Q: What does r2SCAN+rVV10 give for the 180° domain wall on (31-40) in wurtzite CuI (an IDB* with a kink every 3½ cells, whose step moves those kinks, at -3% biaxial strain across the polar axis)?
A: The mean bond length of Cu (inside a domain) is 2.562 Å, the mean bond length of Cu (at the wall) is 2.588 Å and the mean bond length of Cu (at the moving wall's transition state) is 2.582 Å.

Q: What does r2SCAN + SOC + Boltzmann transport with a constant mean free path give for BaSi2 in P6/mmm, No. 191 (r2SCAN-relaxed structure) (remark: the same calculation in r2SCAN missed its lab check; the lattice has imaginary phonons at 295 K in one or more functionals; so anisotropic that a polycrystal's value can lie far from the mean)?
A: The ordinary weak-field Hall coefficient at 295 K (negative if electron-like) (field along a) is -0.037 ×10⁻¹⁰ m³/C, the ordinary weak-field Hall coefficient at 295 K (negative if electron-like) (field along c) is -1.46 ×10⁻¹⁰ m³/C and the ordinary weak-field Hall coefficient at 295 K (negative if electron-like) (averaged over directions) is -0.511 ×10⁻¹⁰ m³/C.

Q: What does r²SCAN give for a chromium substitutional on zirconium in ordered Hf0.5Zr0.5O2 in P-1, No. 2 (ordered alloy)?
A: The unpaired electrons (charge +2) is 0.0, the unpaired electrons (charge +1) is 1, the unpaired electrons (charge 0) is 2, the unpaired electrons (charge -1) is 3, the unpaired electrons (charge -2) is 4 and the local moment on the Cr atom (charge +1, in its PAW sphere) is 1.13 μB.

Q: What does transition-state theory on rev-vdW-DF2//r2SCAN+rVV10 give for MoOF4 adsorbed on Cu2O(100) with 5.6×10¹⁴ cm⁻² bridging OH (copper native oxide model) (1.43 nm² supercell) (remark: not checked against measurements; an electron probably moves on adsorption)?
A: The Arrhenius activation energy of molecular desorption (250 °C) is 1.21 eV, the log10 of the rate constant of molecular desorption in s⁻¹ (150 °C) is 2.7, the log10 of the rate constant of molecular desorption in s⁻¹ (250 °C) is 5.5, the log10 of the rate constant of molecular desorption in s⁻¹ (350 °C) is 7.4 and the log10 of the rate constant of molecular desorption in s⁻¹ (450 °C) is 8.7.

Task: estimate the harmonic transition-state theory on optB88-vdW//rev-vdW-DF2 result for AlClI3* dissociation to AlI3* + Cl* on the (110) face of the γ phase of TiAl, Al-terminated (remark: the same calculation in rev-vdW-DF2 missed its lab check on barriers; a bond is so stretched that an adsorbate may be little more than its pieces; the saddle has no imaginary mode on a rigid slab; a reactant or product has no intact minimum; further bonds break past the saddle).
Answer: log10 of the forward rate constant in s⁻¹ (200 °C) 11.9, log10 of the forward rate constant in s⁻¹ (300 °C) 12.0 and log10 of the forward rate constant in s⁻¹ (400 °C) 12.0

Task: estimate the HISS result for a Si dangling bond (backed by three Si) with As in place of the Si near the interface of SiO2 on Si0.75Ge0.25(001) strained to Si (0.8 Å into the Si0.75Ge0.25 from interface 2) (remark: one site in one model; shallow levels aren't counted).
Answer: stable charge across the gap of Si0.75Ge0.25 0.00 e

Task: estimate the rev-vdW-DF2//r2SCAN+rVV10 result for the etch step (*O)3Si(OH) + HCl(g) → (*O)3SiCl + H2O(g) (HCl replacing OH) on a-SiO2 slab carrying 1.4 free OH per nm² of surface (reaction site: Si, initial bonds to O: 1.62, 1.63, 1.65 and 1.66 Å, bond broken: 1.62 Å, cell area: 1.45 nm²) (remark: not checked against measurements; one patch of a glass that a learned potential made; one site of one small amorphous model; the surface is metastable, as it has a lower form).
Answer: adsorption energy before reaction (negative if bound) -0.35 eV, reaction energy (from the separated reactants to the separated products) 0.11 eV, reaction energy (from the separated reactants to the adsorbed products, before desorption) 0.02 eV and desorption energy of the gaseous product 0.08 eV

Q: What does rev-vdW-DF2 give for SiH3SiHSiH3 adsorbed on Si-terminated C54-TiSi2(111) precovered with 17.6 Ti per nm² (1.36 nm² cell) (remark: this method missed its lab check on clean surfaces; an adsorbed state may be short-lived)?
A: The formation energy (against SiH4(g) and H2(g)) is -2.73 eV and the change in adsorption energy from the clean surface (positive if weaker) is -1.99 eV.

Q: What does r2SCAN+rVV10 give for hydroxylated anatase-phase TiO2(001), 4.7 terminal OH per nm², after adsorbing 0.8 HCl per nm² (1.28 nm² surface cell) (remark: a rebuilt layer, which a real surface needn't reach)?
A: The mean Bader charge (added Cl bonded to 1 Ti) is -0.69 e and the mean Cl-Ti bond length (added Cl bonded to 1 Ti) is 2.413 Å.

Q: What does RPBE//rev-vdW-DF2 give for N/Ti-terminated TiN(100) with adsorbed TiBr4 (remark: the same calculation in rev-vdW-DF2 missed its lab check)?
A: The adsorption energy (negative if bound) is -1.94 eV and the formation energy (against Ti(s), HBr(g) and H2(g)) is -6.70 eV.

Task: estimate the ωB97M-V/C-PCM//B3LYP-D4 result for the aqueous cleavage of the Si-N bond of Si(NH2)2F-NHSiH3 (a cluster model of silicon nitride) by H3PO4 (1 further explicit water, etchant at 1 mol/L, associative path) (remark: this method missed its lab check).
Answer: Gibbs energy of the reactant complex relative to the separated reactants (25 °C) 20.5 kJ/mol, Gibbs energy of the first transition state relative to the separated reactants (Si-O forms, 25 °C) 17.7 kJ/mol, Gibbs energy of the first intermediate relative to the separated reactants (adduct, 25 °C) -37.5 kJ/mol, Gibbs energy of the second transition state relative to the separated reactants (2 H transfers, 25 °C) -9.6 kJ/mol, Gibbs energy of the second intermediate relative to the separated reactants (adduct, 25 °C) -59.9 kJ/mol and Gibbs energy of the third transition state relative to the separated reactants (Si-O forms, 25 °C) -28.1 kJ/mol

Task: estimate the ωB97M-V/SMD//B3LYP-D4 result for the first transition state in the aqueous cleavage of the Si-N bond of Si(NH2)3-NHSi(CH3)3 (a cluster model of SiCN) by water (helped by H3PO4) (3 further explicit waters, etchant at 1 mol/L, associative path; at this point: Si-O forms).
Answer: Si-N Wiberg bond order (bond to the leaving group) 0.80, intrinsic atomic orbital charge on the central Si 1.73 e, intrinsic atomic orbital charge on the leaving N -1.19 e and Si-O Wiberg bond order (forming bond) 0.21

Q: What does r2SCAN+rVV10 give for the reaction Br* + H* → HBr(g) (recombinative desorption) at two neighbouring rebonded atoms at a step's foot (Si-Br and Ge-H) on otherwise bare Si(001)-2×1 surface with rebonded SB-type steps (4.73 nm² surface cell) (remark: not checked against measurements; a structure isn't fully relaxed; the steps were kept buckled, though a level form with spins is lower in some methods)?
A: The reaction energy (to the separated products) is 2.68 eV.

Task: estimate the LDA on r2SCAN geometries result for slip by 1/2[1-11] on (110) in WSi2 in I4/mmm (between atomic planes 2.29 Å apart, under 2% compressive biaxial strain in the plane) (remark: not checked against measurements).
Answer: unstable stacking fault energy (relaxed only along the normal) 2548 mJ/m²

Q: What does r²SCAN give for an O atom (bonded to 1 Ga and 2 Zn; 2.89 Å from the defect) at an O vacancy (charge +2; the missing O was bonded to 1 Ga and 2 Zn; nearest metals Zn at 2.5 Å, Zn at 2.5 Å, Ga at 2.9 Å, Ga at 3.1 Å and Ga at 3.4 Å) in amorphous gallium-zinc oxide (1:2 Ga:Zn) (remark: not checked against measurements; a learned potential made the glass; includes a lasting rearrangement of the glass; without the cell's charged background, about 0.2 eV higher per unit of positive charge; with the core hole its sign may differ)?
A: The initial-state O 1s binding-energy shift (relative to its element's mean in the defect-free film) is -0.24 eV and the initial-state O 1s binding-energy shift (relative to the same atom without the defect) is -0.19 eV.

Q: What does r2SCAN ΔSCF on r2SCAN+rVV10 geometries give for an O atom (bonded to Mo, and to Al and 2 Ru of the surface) of intact adsorbed MoOCl4 on bare RuAl (110) substrate (surface coverage 1.00 nm⁻²) (remark: its lab check passed, but had no case like this; at best metastable, as a reacted form is lower)?
A: The core-level O 1s binding energy (from the Fermi level, calibrated to one measured line) is 531.12 eV.